First-principles data

Crystal  Space group  Theory  Calculated least direct gap [eV]
orthorhombic PbSi2O5  Pmn21  HSE06  5.30
PbCuI3  P-3m1  HSE06  2.68
Tl2GaAlTe4  I-42m  HSE06  0.96
tetragonal Cs2CF6  P-4  HSE06  6.39